Computed values

Task: estimate the r2SCAN+SOC result for Al2C2Hf3Ti in P3m1.
Answer: average volume per atom 15.9 Å^3/atom

Task: estimate the LC-ωPBE result for CaSSeSr in R3m.
Answer: calculated VBM–CBM gap 7.90 eV